{"compound": "elemental silicon", "system": "defect pair of F at an interstitial site and substitutional Ge (F_i–Ge_Si), total spin moment of 1 μB in the 0 charge state and 0 μB in the -1 charge state, with a metastable structure in the -1 charge state", "method": "DD-r²SCAN", "remark": "one charge is never the lowest (negative U); it has rearranged away from the named sites; the pair isn't bound at some charges; one charge would lose its carrier to a band; such values missed their lab check", "PL band width W(0 K) for hole capture by the -1 state [eV]": 0.13}
{"compound": "monoclinic hafnium dioxide", "space_group": "P21/c", "system": "oxygen–hafnium divacancy (VO–VHf), 3-coordinate O site, mean O–Hf bond length 2.08 Å, spin-only moments 0 μB (charge -2) and 1 μB (charge -3), charge -3 in a higher-lying local minimum", "method": "HSE06", "remark": "the host also self-traps holes; such values missed their lab check", "PL band width W(0 K) for hole capture by the -3 state [eV]": 0.54}
{"compound": "beta-trisilicon tetranitride", "system": "defect pair of Ge on the Si site and C on the Si site (GeSi–CSi), spin-polarized, total moment 1 μB at charge state -1 and 0 μB at charge state -2", "method": "HISS", "remark": "such values missed their lab check", "PL band width W(0 K) for hole capture by the -2 state [eV]": 0.87}
{"compound": "HfZrO4", "space_group": "Pc", "system": "Mg on Hf's site next to interstitial H, net spin 1 μB at charge 0 and 0 μB at charge -1, in a metastable form at charge -1", "method": "HISS", "remark": "one charge is never the lowest (negative U); such values missed their lab check", "luminescence band width at 0 K for capture of an electron by the defect with charge 0 [eV]": 0.61}
{"compound": "zinc-blende Si0.5Ge0.5", "space_group": "F-43m", "system": "Cu on the Si site (CuSi), ordered compound, not a random alloy, M_tot(q = -1) = 0 μB, M_tot(q = -2) = 1 μB", "method": "HSE06", "remark": "the spin is unsure; such values missed their lab check", "luminescence band width at 0 K for capture of an electron by the defect with charge -1 [eV]": 0.08, "PL band width W(0 K) for hole capture by the -2 state [eV]": 0.08}
{"compound": "4H-carborundum", "space_group": "P63mc", "system": "defect pair of the Si vacancy and vanadium on the Si site, on a hexagonal Si lattice site and a quasi-cubic Si lattice site, respectively, total spin moment 1 μB in the 0 charge state and 2 μB in the -1 charge state", "method": "HSE06", "remark": "the same atoms are lower as another defect; the spin is unsure; may be a broken-symmetry spin state; such values missed their lab check", "luminescence band width at 0 K for capture of an electron by the defect with charge 0 [eV]": 0.33, "PL band width W(0 K) for hole capture by the -1 state [eV]": 0.33}
{"compound": "beta-gallia", "system": "defect pair of the Ga vacancy and Zr on the Ga site (VGa–ZrGa), at Ga sites with 4 O neighbors (average 1.84 Å) and 4 O neighbors (average 1.84 Å), spin moment 1 μB in the -1 charge state and 0 μB in the -2 charge state, with the -1 charge state in a metastable structure", "method": "HSE06", "remark": "it has rearranged away from the named sites; one charge is never the lowest (negative U); such values missed their lab check", "luminescence band width at 0 K for capture of an electron by the defect with charge -1 [eV]": 0.58}
{"compound": "disilicon dinitride oxide", "space_group": "Cmc21", "system": "vanadium on the Si site, spin-polarized, total moment 1 μB at charge state 0 and 2 μB at charge state -1", "method": "DD-r²SCAN", "remark": "such values missed their lab check", "luminescence band width at 0 K for capture of an electron by the defect with charge 0 [eV]": 0.64, "PL band width W(0 K) for hole capture by the -1 state [eV]": 0.63}
{"compound": "hexagonal lanthanum(III) oxide", "system": "C on the O site (CO), total spin moment of 1 μB in the +1 charge state and 2 μB in the 0 charge state, with a metastable structure in the 0 charge state", "method": "r²SCAN", "remark": "one charge is never the lowest (negative U); the host also self-traps holes; such values missed their lab check", "PL band width W(0 K) for hole capture by the 0 state [eV]": 0.43}